{"compound": "amorphous mixed oxide of indium, gallium and zinc in the atomic proportions 4:2:3", "system": "12 O atoms (those within 4 Å of the defect) at an O vacancy holding one H (charge +1; as H on metal; the missing O was bonded to 3 In; nearest metals In at 2.0 Å, In at 2.5 Å, Zn at 2.8 Å, In at 2.9 Å and In at 3.3 Å)", "method": "DFT-r2SCAN", "remark": "not checked against measurements; a learned potential made the glass; without the cell's charged background, about 0.2 eV higher per unit of positive charge", "mean O 1s binding energy shift in the initial-state approximation, relative to the same atoms without the defect [eV]": 0.09}
{"compound": "bare W(110)", "system": "surface W atom (bonded to 10 W, and to 2 C of the adsorbate; 0.2 Å above the adsorbate-free surface's top heavy atom; one of 2 alike) beside intact adsorbed Mo(CO)6, coverage 0.88 per nm²", "method": "PBEsol ΔSCF on r2SCAN+rVV10 geometries", "remark": "its lab check passed, but had no case like this; at best metastable, as a reacted form is lower", "W 4f7/2 BE (vs. E_F, one-point calibration to experiment) [eV]": 31.51, "W 4f7/2 binding energy shift relative to the substrate peak [eV]": 0.12}
{"compound": "gaseous TiMe3", "system": "name: trimethyltitanium", "method": "ωB97X-D3(BJ)", "zero-point energy [eV]": 2.758}
{"compound": "the gas-phase dissociative ionization e⁻ + WEtF5 → WEtF4 + F⁺ + 2 e⁻", "method": "PBE0-D3(BJ)//ωB97X-D3(BJ)", "remark": "not checked against measurements", "thermodynamic threshold (T = 0 K) [eV]": 21.62}